compound & space group & theory & cell volume per atom [A^3/atom] \\
\hline
GeSSb & Pnna & HSE06+D3 & 26 \\